Simulation summary

Q: What does PBE+D3 give for cubic perovskite RbZnF3 [Pm-3m] (+2% biaxial strain in the (110) plane, other dimensions held)?
A: The calculated Eg (direct) is 4.480 eV.

Task: estimate the PBE result for TbNi9Ge4 [I4/mcm, tetragonal].
Answer: mean atomic volume 13.1 Å3/atom